Calculated properties

| Crystal | Symmetry | Case | Theory | Remark | Result |
|---|---|---|---|---|---|
| monoclinic ZrO2 | P21/c | Cl on O's site next to Ge on Zr's site | HSE06 | Cl_O–Ge_Zr(+5) may not be converged; the host may rearrange around Cl_O–Ge_Zr(+5) | metastable charge-state transition level (5+/4+) referenced to the VBM 0.78 eV; metastable charge-state transition level (5+/4+) under the CBM 4.43 eV |
| BaMg₅As₄ | P3̄m1, trigonal | Ba-on-Mg antisite defect (Ba(Mg)), 1b (0 0 0.5), allowed μi giving the lowest defect E_form | r2SCAN with HSE06 band edges | - | defect formation energy with EF halfway between the VBM and CBM 0.94 eV |
| Fe₀.₂₅Cd₀.₇₅Pt | P4/mmm, tetragonal | random solid solution | r²SCAN | - | site-averaged size of the atomic-sphere spin moment on iron 3.45 μB; site-averaged size of the atomic-sphere spin moment on platinum 0.13 μB |
| NaInO₂ | R3̄m, rhombohedral | (0001) face, half a plane of Na termination above O, from the bulk band edges | r²SCAN | - | IP 2.62 eV |
| Bi₁₄Mo₅O₃₆ | C2, monoclinic | N replacing O (N(O)), 4c position, (x, y, z) = (0.2, 0.75, 0.96), growth chemical potentials minimizing the defect's E_form | r2SCAN with HSE06 band edges | - | defect formation energy of the +3 charge state for EF at the valence band edge -0.30 eV; defect formation energy of the +2 charge state for EF at the valence band edge 0.69 eV; defect formation energy of the -1 charge state for EF at the valence band edge 4.36 eV |
| BiMn7O12 | Im-3 | (110) surface, ending in 2 O over Mn4O | r²SCAN | - | work function φ 5.28 eV |
| FeRh₄Ge₂ | R3̄m, rhombohedral | (101̄1) face, Rh termination above Ge, Rh and Fe | r²SCAN | - | outward displacement of the outermost Rh atoms relative to the slab centre -0.11 Å |
| Pd₃Te₂ | Cmcm, orthorhombic | (130) face, Pd termination above Te | r²SCAN | - | work function φ 4.76 eV |